Simulation summary

r2SCAN run on Ti4AuC2As (space group P-6m2), (11-20) surface, 7.7 Å film finished: mean distance to the closest neighbouring atom = 2.215 Å, film thickness (nucleus to nucleus) = 7.042 Å, shortest interatomic contact = 2.015 Å
PET-OMat-S (machine-learned potential) run on Y2Sc4P2As3Sb (space group Cm) finished: speed of sound (shear waves, polycrystal) = 3.119 km/s, elastic Debye temperature θD = 366.6 K
r2SCAN run on Hf2Zr7 (space group P-62m), niobium dopant on a hafnium site, 1 in 6 finished: average DOS within approximately ±0.4 eV of the Fermi level = 1.069 states/eV per atom
HSE06 run on MgSc2In (space group C2/m) finished: elastic Debye temperature θD = 378.3 K
r2SCAN run on BaCuSe2 (space group P4/nmm), (100) surface, 9.1 Å film finished: mean distance to the closest neighbouring atom = 2.616 Å, film thickness (nucleus to nucleus) = 7.097 Å, shortest interatomic contact = 2.345 Å
r2SCAN+rVV10 run on VCrMnGe (space group F-43m) (remark: doubtful: it includes the strain energy of another functional's geometry) finished: formation enthalpy = -0.20 eV/atom
LDA run on YZnGeN3 (space group Cc), neutral zinc vacancy, 36-atom cell finished: calculated widest gap in the density of states around EF = 1.944 eV, calculated HOMO-LUMO energy gap ΔEHL = 0.129 eV
LDA run on Zn2SeTe(010) (space group Cm), 6.2 Å film (remark: doubtful: it includes the strain energy of another functional's geometry) finished: surface energy per unit area = 0.46 J/m2